compound; case; method; remark; result
indium gallium oxide (amorphous, 1 In per 5 Ga); O atom (bonded to 1 In and 2 Ga at 1.84 to 2.14 Å), quenched sample no. 8, free of defects; HSE06 on r²SCAN geometries; "such values missed their lab check; a learned potential made the glass"; ¹⁷O C_Q 5.51 MHz
indium zinc oxide (amorphous, 5 In per 1 Zn); O atom (bonded to 3 In at 2.07 to 2.14 Å), quenched sample no. 7, free of defects; r²SCAN; "such values missed their lab check; a learned potential made the glass"; "¹⁷O C_Q 3.78 MHz; asymmetry parameter η of the electric field gradient tensor 0.62"
a-InGaZnO (In:Ga:Zn = 2:3:1); "O atom (bonded to 2 In, 1 Ga and 1 Zn; 3.39 Å from the defect) at interstitial H (charge -1; as H on metal; nearest metals Zn at 1.6 Å, Ga at 1.7 Å, Ga at 3.2 Å, Ga at 3.5 Å and Zn at 3.6 Å)"; HSE06 on r²SCAN geometries; "such values missed their lab check; a learned potential made the glass; usually not the lowest form at this charge"; ¹⁷O C_Q 2.91 MHz
gallium zinc oxide (amorphous, 1 Ga per 2 Zn); "O atom (bonded to 1 Ga and 2 Zn; to 1 Ga and 3 Zn without the defect; 3.46 Å from the defect) at an O vacancy holding two H (charge 0; as two H on metals; the missing O was bonded to 1 Ga and 3 Zn; nearest metals Zn at 2.0 Å, Ga at 2.2 Å, Zn at 2.3 Å, Zn at 2.3 Å and Ga at 3.3 Å)"; HSE06 on r²SCAN geometries; "such values missed their lab check; a learned potential made the glass"; ¹⁷O C_Q -2.73 MHz
amorphous In-Ga-Zn oxide (In:Ga:Zn = 3:2:1); "O atom (bonded to 1 In and 2 Ga; 3.47 Å from the defect) at an O vacancy holding two H (charge +2; as one H on metal and a hydroxyl; the missing O was bonded to 1 In, 1 Ga and 1 Zn; nearest metals Zn at 1.9 Å, Ga at 1.9 Å, In at 2.3 Å, Ga at 3.3 Å and In at 3.7 Å)"; r²SCAN; "such values missed their lab check; a learned potential made the glass"; "¹⁷O C_Q 5.54 MHz; asymmetry parameter η of the electric field gradient tensor 0.80"
a-InGaZnO (In:Ga:Zn = 1:1:2); "O atom (bonded to 1 In and 2 Zn; 1.56 Å from the defect) at interstitial H (charge -1; as a hydroxyl; nearest metals Zn at 2.2 Å, In at 2.4 Å, Zn at 2.4 Å, Zn at 2.7 Å and Zn at 3.0 Å)"; LAK on r²SCAN geometries; "such values missed their lab check; a learned potential made the glass; it may ionize in a larger cell; metals trap two of the electrons, and in HSE06 such forms are almost never as stable as charge +1"; ¹⁷O C_Q 2.78 MHz
a-InGaZnO (In:Ga:Zn = 4:1:1); "O atom (bonded to 2 In and 1 Zn; 3.46 Å from the defect) at interstitial H (charge +1; as a hydroxyl; nearest metals Ga at 2.7 Å, In at 2.7 Å, In at 2.8 Å, In at 2.9 Å and In at 3.0 Å)"; HSE06 on r²SCAN geometries; "such values missed their lab check; a learned potential made the glass; includes a lasting rearrangement of the glass"; ¹⁷O C_Q 3.03 MHz
amorphous In-Ga-Zn oxide (In:Ga:Zn = 1:3:6); O atom (bonded to 1 In and 2 Zn at 1.92 to 2.02 Å), defect-free, quenched sample 7; r²SCAN; "such values missed their lab check; a learned potential made the glass"; "¹⁷O C_Q 5.52 MHz; asymmetry parameter η of the electric field gradient tensor 0.36"